{"formula": "AuAgPt2", "sg": "P4mm", "xc": "r2SCAN", "Re(ε) at 633 nm": -11, "imaginary permittivity ε″ at 633 nm": 19}
{"formula": "Zr4IrAg", "sg": "P4/mmm", "xc": "r2SCAN", "electric field gradient (EFG) V_zz at silver nuclei [×10²¹ V/m²]": -5.52, "asymmetry parameter η of the Ag EFG tensor": 0.00}